Task: estimate the r²SCAN+rVV10 result for Na3SbO4 (space group P2/c).
Answer: ρ 4.42 g/cm³, energy above the lowest-energy combination of other phases -104 meV atom⁻¹ and cohesive energy (E$_{coh}$) 4.07 eV per atom

Task: estimate the r²SCAN+rVV10 result for the (20-1) face of YSc$_3$S$_6$ (space group P2$_1$/m).
Answer: E$_{surf}$ 0.80 J m-2